{"compound": "4H-SiC", "system": "Hf-on-C substitution (Hf(C)), 4H polytype, hexagonal (h) C site, neutral, Hf relaxed off the site, like an interstitial beside a vacancy", "method": "DFT-r2SCAN", "Hf–Si distance for the 3 nearest Si atoms among the neighbors of Hf and of its initial site [angstrom]": 2.32, "Hf–Si stretching force constant for the 3 nearest Si atoms among the neighbors of Hf and of its initial site [eV/Å²]": 18.2, "Hf–C distance for the 3 nearest C atoms among the neighbors of Hf and of its initial site [angstrom]": 2.34, "Hf–C stretching force constant for the 3 nearest C atoms among the neighbors of Hf and of its initial site [eV/Å²]": 5.9, "d(Hf–Si) for the 4th closest Si atom among the neighbours of Hf and of its initial site [angstrom]": 2.78, "Hf–Si stretching force constant for the 4th nearest Si among the neighbors of Hf and of its initial site [eV/Å²]": 3.7}